Simulation summary

| Compound | System | Theory | Remark | Result |
|---|---|---|---|---|
| adlayer of TiCp on Si-terminated C49-TiSi2(021) (axes a < c < b) | lateral cell area: 1.36 nm² | r²SCAN+rVV10//rev-vdW-DF2 | not checked against measurements; at best metastable in rev-vdW-DF2; a forced packing, past saturation | mean formation energy per adsorbate (5.2 per nm², against Ti(s), CH4(g) and H2(g)) 5.01 eV |
| adlayer of iPr-amd on Al/Co-terminated CoAl(110) | 1.6 nm² cell, iPr-amd: N,N'-diisopropylacetamidinate | rev-vdW-DF2 | not checked against measurements; a forced packing, past saturation | mean formation energy per adsorbate (2.5 per nm², against CH4(g), NH3(g) and H2(g)) 6.46 eV |
| C2H5 on RhAl(110) with mixed Al/Rh termination | lateral cell area: 1.01 nm² | optB88-vdW//rev-vdW-DF2 | not checked against measurements | mean formation energy per adsorbate (1.0 per nm², against CH4(g) and H2(g)) 1.25 eV; mean formation energy per adsorbate (3.0 per nm², against CH4(g) and H2(g)) 1.22 eV; mean formation energy per adsorbate (4.0 per nm², against CH4(g) and H2(g)) 1.20 eV; mean formation energy per adsorbate (4.9 per nm², against CH4(g) and H2(g)) 1.23 eV; mean formation energy per adsorbate (5.9 per nm², against CH4(g) and H2(g)) 1.28 eV; mean formation energy per adsorbate (6.9 per nm², against CH4(g) and H2(g)) 1.48 eV |
| CH2CHCH2-covered Ir(211) | lateral cell area: 1.09 nm² | RPBE//rev-vdW-DF2 | - | mean formation energy per adsorbate (0.9 per nm², against CH4(g) and H2(g)) 1.87 eV; mean formation energy per adsorbate (1.8 per nm², against CH4(g) and H2(g)) 1.93 eV; mean formation energy per adsorbate (2.7 per nm², against CH4(g) and H2(g)) 2.10 eV; mean formation energy per adsorbate (3.7 per nm², against CH4(g) and H2(g)) 2.55 eV; mean formation energy per adsorbate (4.6 per nm², against CH4(g) and H2(g)) 3.06 eV; mean formation energy per adsorbate (5.5 per nm², against CH4(g) and H2(g)) 3.49 eV |
| an adlayer of atomic F on Ni-terminated δ-Ni2Si(100) (axes b < a < c) | 1.05 nm² cell | r²SCAN+rVV10//rev-vdW-DF2 | not checked against measurements; the surface itself rearranges; at best metastable in rev-vdW-DF2; may be far too high, as forms that rebuild the surface were set aside | mean formation energy per adsorbate (13.4 per nm², against F2(g)) -3.38 eV |
| adlayer of hfac on Ru(0001) | 1.59 nm² cell, hfac: hexafluoroacetylacetonate | r²SCAN+rVV10//rev-vdW-DF2 | not checked against measurements; a forced packing, past saturation | mean formation energy per adsorbate (3.8 per nm², against H2O(g), CH4(g), HF(g) and H2(g)) 9.50 eV; mean formation energy per adsorbate (4.4 per nm², against H2O(g), CH4(g), HF(g) and H2(g)) 10.12 eV |
| C/NiAl(100) adlayer system with atomic C on the Al termination | lateral cell area: 1.0 nm² | RPBE//rev-vdW-DF2 | not checked against measurements | mean formation energy per adsorbate (1.0 per nm², against CH4(g) and H2(g)) 1.34 eV; mean formation energy per adsorbate (4.0 per nm², against CH4(g) and H2(g)) 1.67 eV; mean formation energy per adsorbate (6.0 per nm², against CH4(g) and H2(g)) 1.92 eV; mean formation energy per adsorbate (8.0 per nm², against CH4(g) and H2(g)) 2.04 eV; mean formation energy per adsorbate (12.1 per nm², against CH4(g) and H2(g)) 2.63 eV |
| O/Al3Ta(110) adlayer system with atomic O on the Al termination | lateral cell area: 1.4 nm² | rev-vdW-DF2 | not checked against measurements | mean formation energy per adsorbate (0.7 per nm², against O2(g)) -3.98 eV |
| CH3O-covered Si-terminated tetragonal WSi2(112) | lateral cell area: 1.24 nm² | r²SCAN+rVV10//rev-vdW-DF2 | not checked against measurements; the surface itself rearranges; may be far too high, as forms that rebuild the surface were set aside | mean formation energy per adsorbate (11.3 per nm², against CH4(g), H2O(g) and H2(g)) 0.40 eV |
| CH-covered Ni(111) | lateral cell area: 0.85 nm² | rev-vdW-DF2 | not checked against measurements | mean formation energy per adsorbate (14.2 per nm², against CH4(g) and H2(g)) 1.46 eV; mean formation energy per adsorbate (15.3 per nm², against CH4(g) and H2(g)) 1.54 eV; mean formation energy per adsorbate (16.5 per nm², against CH4(g) and H2(g)) 1.64 eV; mean formation energy per adsorbate (18.9 per nm², against CH4(g) and H2(g)) 1.80 eV |
| an adlayer of CH2CHCH2 on Mo(111) | 1.2 nm² cell | r²SCAN+rVV10//rev-vdW-DF2 | - | mean formation energy per adsorbate (5.8 per nm², against CH4(g) and H2(g)) 2.35 eV |
| an adlayer of CN on Si-terminated MnP-type RhSi(011) (axes b < a < c) | 1.58 nm² cell | rev-vdW-DF2 | not checked against measurements; the surface itself rearranges; at best metastable in rev-vdW-DF2 | mean formation energy per adsorbate (11.4 per nm², against CH4(g), NH3(g) and H2(g)) 3.09 eV |
| an adlayer of OH on Ni/Si-terminated NiSi(111) | 1.16 nm² cell | rev-vdW-DF2 | not checked against measurements | mean formation energy per adsorbate (0.9 per nm², against H2O(g) and H2(g)) -1.39 eV; mean formation energy per adsorbate (3.5 per nm², against H2O(g) and H2(g)) -1.34 eV; mean formation energy per adsorbate (5.2 per nm², against H2O(g) and H2(g)) -1.27 eV; mean formation energy per adsorbate (6.9 per nm², against H2O(g) and H2(g)) -1.21 eV; mean formation energy per adsorbate (8.6 per nm², against H2O(g) and H2(g)) -1.13 eV; mean formation energy per adsorbate (10.4 per nm², against H2O(g) and H2(g)) -1.03 eV |
| N/Ti-terminated TiN(100) with an adlayer of O atoms | lateral cell area: 1.07 nm² | RPBE//rev-vdW-DF2 | not checked against measurements; the surface itself rearranges; may be far too high, as forms that rebuild the surface were set aside | mean formation energy per adsorbate (11.2 per nm², against O2(g)) -1.63 eV |
| CH2CHCH2 overlayer on the Si-terminated (011) face of PtSi (b < a < c axis setting) | lateral cell area: 1.58 nm² | rev-vdW-DF2 | not checked against measurements; the surface itself rearranges | mean formation energy per adsorbate (7.6 per nm², against CH4(g) and H2(g)) 2.92 eV |
| Si-terminated CoSi2(111) with an adlayer of NH | lateral cell area: 1.12 nm² | r²SCAN+rVV10//rev-vdW-DF2 | not checked against measurements; the surface itself rearranges; at best metastable in rev-vdW-DF2; lies above a mixture of thinner and denser layers in rev-vdW-DF2 | mean formation energy per adsorbate (13.5 per nm², against NH3(g) and H2(g)) 0.12 eV |
| Al-terminated γ-TiAl(110) bearing a CH3O adlayer | lateral cell area: 1.37 nm² | rev-vdW-DF2 | not checked against measurements; at best metastable in rev-vdW-DF2; may be far too high, as forms that rebuild the surface were set aside | mean formation energy per adsorbate (17.5 per nm², against CH4(g), H2O(g) and H2(g)) 1.48 eV |
| OH on IrAl(110) with mixed Al/Ir termination | lateral cell area: 1.02 nm² | r²SCAN+rVV10//rev-vdW-DF2 | not checked against measurements | mean formation energy per adsorbate (1.0 per nm², against H2O(g) and H2(g)) -0.67 eV; mean formation energy per adsorbate (3.9 per nm², against H2O(g) and H2(g)) -0.76 eV |
| adsorption layer of CH3O on the molybdenum/nitrogen-terminated (001) facet of beta-phase Mo2N | lateral cell area: 1.08 nm² | r²SCAN+rVV10//rev-vdW-DF2 | not checked against measurements | mean formation energy per adsorbate (0.9 per nm², against CH4(g), H2O(g) and H2(g)) -0.09 eV; mean formation energy per adsorbate (2.8 per nm², against CH4(g), H2O(g) and H2(g)) -0.05 eV; mean formation energy per adsorbate (4.6 per nm², against CH4(g), H2O(g) and H2(g)) -0.06 eV; mean formation energy per adsorbate (5.6 per nm², against CH4(g), H2O(g) and H2(g)) -0.07 eV; mean formation energy per adsorbate (7.4 per nm², against CH4(g), H2O(g) and H2(g)) -0.08 eV; mean formation energy per adsorbate (8.3 per nm², against CH4(g), H2O(g) and H2(g)) -0.04 eV |
| acac/Cu(111) | 1.41 nm² cell, acac: acetylacetonate | r²SCAN+rVV10//rev-vdW-DF2 | not checked against measurements | mean formation energy per adsorbate (5.0 per nm², against CH4(g), H2O(g) and H2(g)) 5.89 eV |
| CN-covered Si-terminated tetragonal MoSi2(112) | lateral cell area: 1.24 nm² | rev-vdW-DF2 | not checked against measurements | mean formation energy per adsorbate (0.8 per nm², against CH4(g), NH3(g) and H2(g)) 2.32 eV; mean formation energy per adsorbate (3.2 per nm², against CH4(g), NH3(g) and H2(g)) 2.50 eV; mean formation energy per adsorbate (4.8 per nm², against CH4(g), NH3(g) and H2(g)) 2.56 eV |
| overlayer of H atoms on ε-TaN(10-11) (N termination) | lateral cell area: 1.12 nm² | rev-vdW-DF2 | not checked against measurements | mean formation energy per adsorbate (0.9 per nm², against H2(g)) -0.96 eV; mean formation energy per adsorbate (3.6 per nm², against H2(g)) -0.96 eV; mean formation energy per adsorbate (7.1 per nm², against H2(g)) -0.85 eV; mean formation energy per adsorbate (14.3 per nm², against H2(g)) -0.63 eV; mean formation energy per adsorbate (17.9 per nm², against H2(g)) -0.58 eV; mean formation energy per adsorbate (21.4 per nm², against H2(g)) -0.41 eV |
| Si-terminated TaSi2(10-12) with an adlayer of SiH | lateral cell area: 1.53 nm² | RPBE//rev-vdW-DF2 | not checked against measurements | mean formation energy per adsorbate (0.7 per nm², against SiH4(g) and H2(g)) -0.39 eV; mean formation energy per adsorbate (2.0 per nm², against SiH4(g) and H2(g)) -0.47 eV; mean formation energy per adsorbate (3.9 per nm², against SiH4(g) and H2(g)) -0.44 eV; mean formation energy per adsorbate (5.9 per nm², against SiH4(g) and H2(g)) -0.33 eV; mean formation energy per adsorbate (9.8 per nm², against SiH4(g) and H2(g)) -0.10 eV |
| Al-terminated RuAl(100) with an adlayer of NH2 | lateral cell area: 1.07 nm² | r²SCAN+rVV10//rev-vdW-DF2 | not checked against measurements; the surface itself rearranges | mean formation energy per adsorbate (9.3 per nm², against NH3(g) and H2(g)) -0.81 eV; mean formation energy per adsorbate (11.2 per nm², against NH3(g) and H2(g)) -0.70 eV; mean formation energy per adsorbate (13.0 per nm², against NH3(g) and H2(g)) -0.42 eV; mean formation energy per adsorbate (14.0 per nm², against NH3(g) and H2(g)) -0.27 eV |
| atomic F(ads) layer on ZrSi2(021) (Si-term., c < a < b) | lateral cell area: 0.92 nm² | rev-vdW-DF2 | not checked against measurements; lies above a mixture of thinner and denser layers in rev-vdW-DF2 | mean formation energy per adsorbate (4.4 per nm², against F2(g)) -4.08 eV |
| atomic iodine overlayer on the tungsten (110) surface | lateral cell area: 1.14 nm² | RPBE//rev-vdW-DF2 | - | mean formation energy per adsorbate (0.9 per nm², against I2(g)) -2.01 eV; mean formation energy per adsorbate (1.8 per nm², against I2(g)) -1.99 eV; mean formation energy per adsorbate (2.6 per nm², against I2(g)) -1.98 eV; mean formation energy per adsorbate (3.5 per nm², against I2(g)) -2.00 eV; mean formation energy per adsorbate (4.4 per nm², against I2(g)) -1.90 eV; mean formation energy per adsorbate (5.3 per nm², against I2(g)) -1.81 eV |
| Si-terminated NiSi2(111) with an adlayer of SiCl | lateral cell area: 1.15 nm² | optB88-vdW//rev-vdW-DF2 | not checked against measurements; lies above a mixture of thinner and denser layers in rev-vdW-DF2 | mean formation energy per adsorbate (1.7 per nm², against SiH4(g), HCl(g) and H2(g)) -1.10 eV; mean formation energy per adsorbate (6.1 per nm², against SiH4(g), HCl(g) and H2(g)) -1.09 eV; mean formation energy per adsorbate (9.5 per nm², against SiH4(g), HCl(g) and H2(g)) -0.90 eV |
| CH3O(ads) layer on ScSi(010) (Sc/Si-term., c < a < b) | lateral cell area: 1.16 nm² | RPBE//rev-vdW-DF2 | not checked against measurements; the surface itself rearranges; the program warned about an electronic state | mean formation energy per adsorbate (7.7 per nm², against CH4(g), H2O(g) and H2(g)) 0.18 eV; mean formation energy per adsorbate (8.6 per nm², against CH4(g), H2O(g) and H2(g)) 0.29 eV |
| an adlayer of CH3C on Si-terminated TiSi(210) (axes b < c < a) | 0.97 nm² cell | RPBE//rev-vdW-DF2 | not checked against measurements; the surface itself rearranges | mean formation energy per adsorbate (10.3 per nm², against CH4(g) and H2(g)) 3.40 eV |
| an adlayer of atomic Ir on Si-terminated IrSi(011) (axes b < a < c) | 1.57 nm² cell | optB88-vdW//rev-vdW-DF2 | not checked against measurements; the surface itself rearranges; lies above a mixture of thinner and denser layers in rev-vdW-DF2 | mean formation energy per adsorbate (2.5 per nm², against Ir(s)) 1.01 eV; mean formation energy per adsorbate (5.1 per nm², against Ir(s)) 0.91 eV; mean formation energy per adsorbate (7.6 per nm², against Ir(s)) 0.82 eV |
| atomic N adlayer on Al-terminated θ-CuAl2(001) | lateral cell area: 1.46 nm² | optB88-vdW//rev-vdW-DF2 | not checked against measurements; the surface itself rearranges; lies above a mixture of thinner and denser layers in rev-vdW-DF2 | mean formation energy per adsorbate (2.7 per nm², against N2(g)) -1.81 eV; mean formation energy per adsorbate (5.5 per nm², against N2(g)) -1.85 eV; mean formation energy per adsorbate (8.2 per nm², against N2(g)) -1.92 eV; mean formation energy per adsorbate (11.6 per nm², against N2(g)) -1.81 eV; mean formation energy per adsorbate (12.3 per nm², against N2(g)) -1.72 eV; mean formation energy per adsorbate (13.0 per nm², against N2(g)) -1.69 eV |